First-principles data

At the PBE0-D3(BJ)//ωB97X-D3(BJ) level, the gas-phase abstraction CuCl + H → Cu + HCl (remark: the same calculation in ωB97M-V missed its lab check on transition metals' reaction enthalpies) shows a reaction enthalpy at 298 K of -70.1 kJ/mol. At the TASK on r2SCAN geometries level, monoclinic β-Ga2O3 (C2/m) with 4.17% of the Ga atoms replaced by Sn (1.6×10²¹ cm⁻³) (periodic supercell, dopant charge state q = 0, site next to 6 O, undoped r2SCAN cell parameters, site point group m, SOC not included) (remark: not checked against measurements) shows a theoretical band gap of the undoped host of 4.058 eV. At the DFT (PBEsol) level, B at the coincidence interface of Ru(0001) with Ti-terminated TiN(111) (one solute atom per 1.01 nm², matched at 16:13 surface cells, rotated by 13.9°, TiN strained by 0.3% and 0.3%) (remark: not checked against measurements; an idealized interface, with no sites tried inside the TiN) shows a segregation energy from an interstitial site in bulk Ru (negative if bound) (most stable site) of -1.15 eV. According to DFT (LDA), polar orthorhombic (Pca21) ZrO2 with Sm on 6.25% of the cation sites and compensating vacancies on 1.56% of the O sites (σ = 0, Zr30Sm2O63 SQS (one configuration), homogeneous P reversal through P4_2/nmc) (remark: the same calculation in r2SCAN+rVV10 missed its lab check; real films switch at far lower fields) has an intrinsic coercive field from the path's steepest slope (forward) of 8.2 MV/cm and an intrinsic coercive field from the path's steepest slope (backward) of 7.4 MV/cm. At the r2SCAN+rVV10//rev-vdW-DF2 level, Al(iPr2AMD)Cl2 adsorbed on NiAl(110) with mixed Al–Ni termination (iPr-amd: N,N'-diisopropylacetamidinate) (remark: the same calculation in rev-vdW-DF2 missed its lab check) shows an adsorption energy (negative if bound) of -1.24 eV and a formation energy (against Al(s), CH4(g), NH3(g), HCl(g) and H2(g)) of 2.52 eV. According to ωB97M(2) with measured sublimation enthalpies, the reaction RhCp(CO)2(g) + 10 HCOOH(g) → Rh(s) + 17 CO(g) + 15/2 H2(g) + 5 H2O(g) (remark: the same calculation in ωB97M-V missed its lab check) has a reaction enthalpy at 298 K of 9.40 eV. At the DFT (r2SCAN) level, an O atom (bonded to 1 In and 2 Ga at 1.86 to 2.05 Å) in amorphous In-Ga oxide (In:Ga = 2:1) (defect-free, quenched sample 2) (remark: such values missed their lab check; a learned potential made the glass) shows a quadrupole coupling C_Q of ¹⁷O of 5.57 MHz and a field-gradient asymmetry η of 0.36. According to harmonic transition-state theory on r2SCAN+rVV10//rev-vdW-DF2, the reaction MoO2(NH)Cl2* + H* → MoO2(NH)Cl* + HCl* on Mo/N-terminated β-Mo2N(001) (remark: the same calculation in rev-vdW-DF2 missed its lab check on barriers; the program warned about an electronic state; only an estimate, as no saddle converged) has a log10 of the backward rate constant in s⁻¹ (300 °C, per site at unit coverages) of 2.0. At the r2SCAN + Boltzmann transport level, RuSb (Pnma, no. 62) (remark: this method missed its lab check; the mean free path is too short for Boltzmann transport to be reliable) shows a phonon-limited resistivity at 673 K (along a) of 212 μΩ cm, a phonon-limited resistivity at 673 K (along b) of 76.2 μΩ cm, a phonon-limited resistivity at 673 K (along c) of 151 μΩ cm and a phonon-limited resistivity at 673 K (averaged over directions) of 123 μΩ cm. At the r2SCAN+rVV10 level, a shorted metal-ferroelectric-metal structure of Pca2_1 HfO2(001) with C-terminated TaC(111) as top and bottom electrodes (8 cation planes thick, rock-salt TaC strained to fit the film, single domain, polarization counted from cubic fluorite, at the interface that the polarization points toward) (remark: not checked against measurements; an electrode reconstructed; an interface reacted; the film reconstructed here) shows a distance from the film's outermost cations to the electrode's first plane of 1.90 Å, a buckling of the electrode's first plane of 0.38 Å, a Bader charge of the nearer half of the electrode of -2.40 e/nm², a mean Bader charge of the film's outermost O of -1.25 e and a greatest height of the film's O beyond its outermost cations of 0.74 Å. At the PBEsol on HSE06 geometries level, N on O's site next to N on O's site in bixbyite In2O3 (Ia-3) (charge +1, spin 1/2, about C2 symmetry) shows a net spin on all the In atoms of 0.06 electrons, a net spin on all the N atoms of 0.81 electrons and a net spin on all the O atoms of 0.13 electrons. At the RPBE//rev-vdW-DF2 level, Co(CO)4 on the Si-terminated (111) surface of CoSi2 (remark: the same calculation in rev-vdW-DF2 missed its lab check) shows an adsorption energy (negative if bound) of -0.58 eV and a formation energy (against Co(s), CH4(g), H2O(g) and H2(g)) of 8.10 eV.